AlB2PAs2 in Imm2 by SCAN (remark: doubtful: it includes the strain energy of another functional's geometry) -> formation enthalpy -0.22 eV/atom
CsRbKSb in F-43m by PBEsol+D3 -> formation enthalpy -0.43 eV/atom
AuAg2Sn in I-4m2 by PET-OMat-S (machine-learned potential) -> formation enthalpy -0.06 eV/atom
TiTaMo2 in F-43m by PET-OMAD-S (machine-learned potential) -> formation enthalpy -0.09 eV/atom
MnCo3 in Pm-3m by OFR2 (remark: doubtful) -> formation enthalpy 0.07 eV/atom
Nb2AlC in R3m by HSE06 -> formation enthalpy -0.67 eV/atom
MgAgSeSO6 in Cm by rMS-RPBEl -> formation enthalpy -1.02 eV/atom
Sr2Cu2InSi in P4mm by vdW-DF2 -> formation enthalpy -0.27 eV/atom
Zr3N2 in R3m by r2SCAN (remark: doubtful: two programs disagree under PBEsol) -> formation enthalpy -1.52 eV/atom
LiAg4F5 in I4/m by r2SCAN -> formation enthalpy -1.54 eV/atom
W2Ti2S7Se in P3m1 by r2SCAN+D3(BJ) -> formation enthalpy -1.15 eV/atom
zinc orthotitanate in C2/m by r2SCAN -> formation enthalpy -2.33 eV/atom [experimental value: Zn2TiO4 (Fd-3m): formation enthalpy = -1650 kJ/mol (298 K)]
HfSe2Br2 in C2/m by LDA (remark: doubtful: it includes the strain energy of another functional's geometry) -> formation enthalpy -1.27 eV/atom
Al4Si in I4/m by PBEsol -> formation enthalpy 0.05 eV/atom
TaFe2Rh in I4/mmm by LDA (remark: doubtful: it includes the strain energy of another functional's geometry) -> formation enthalpy -0.14 eV/atom
ScAl2Ga2N5 in R3m by r2SCAN+D3(BJ) -> formation enthalpy -1.26 eV/atom